First-principles data

[r2SCAN] AsCuPd [F4̄3m]: lowest optical phonon at the zone centre (negative if imaginary) = 125.5 cm⁻¹
[HISS] C15 Laves phase TaV₂, uniaxially strained by -3% along [110], zero transverse strain: lowest optical phonon at the zone centre (negative if imaginary) = 72.93 cm⁻¹
[HSEsol] Mn₇Pd [Im3̄m]: lowest optical phonon at the zone centre (negative if imaginary) = -39.09 cm⁻¹
[r2SCAN] Nb₅Ni [Cmmm], biaxially strained by -1% in the (001) plane: lowest optical phonon at the zone centre (negative if imaginary) = 92.25 cm⁻¹
[PET-OMAD-S (machine-learned potential)] SSb₂Sc₃ [Immm]: lowest optical phonon at the zone centre (negative if imaginary) = 56.88 cm⁻¹
[PBEsol] LaNiO₄ [P1̄], +2% [001] uniaxial strain: lowest optical phonon at the zone centre (negative if imaginary) = 101.1 cm⁻¹
[PET-OMat-S (machine-learned potential)] AlCoB [P4/nmm]: lowest optical phonon at the zone centre (negative if imaginary) = 187.9 cm⁻¹
[SG4] wurtzite ZnS [P63mc], +2.25% shear strain between [0001] and [1-100]: lowest optical phonon at the zone centre (negative if imaginary) = 65.50 cm⁻¹, mean electronic relative permittivity = 5.958, long-wavelength refractive index (mean over directions) = 2.441 [lab value: unstrained ZnS (phase not stated): electronic permittivity 5.105; unstrained ZnS (sphalerite, F-43m): refractive index 2.37 (at 589 nm)]
[PET-OMat-S (machine-learned potential)] Ba₂PbSe₄Sr [P2/m]: lowest optical phonon at the zone centre (negative if imaginary) = 33.62 cm⁻¹
[r2SCAN] F₆FeRb [R3̄m]: lowest optical phonon at the zone centre (negative if imaginary) = -40.40 cm⁻¹
[PBEsol] Mn2InSn [P4/mmm] (remark: not the ground state): lowest optical phonon at the zone centre (negative if imaginary) = 85.39 cm⁻¹
[PBEsol] PdSi2 [Pnnm]: lowest optical phonon at the zone centre (negative if imaginary) = 58.88 cm⁻¹